Simulation summary

r2SCAN+rVV10 predicts that one HF molecule in amorphous SiCN:H with a hydrogen content of 39 at.% (simulation cell Si$_{36}$N$_{22}$C$_{28}$H$_{54}$) (site of lowest insertion energy in one supercell, nearest atom of the unperturbed glass 2.23 Å from its center, tightest contact H–N 1.54 Å, thermal motion neglected) (remark: the glass is a bond-switching model; for the intact gas, which may also react with the glass) has a sum of the net Bader charges of the molecule's atoms of -0.10 e, a molecular bond distance d$_{mol}$ of 1.009 angstrom, a greatest distance moved by any atom of the glass of 0.41 angstrom and a strain energy of the glass network of 0.09 eV.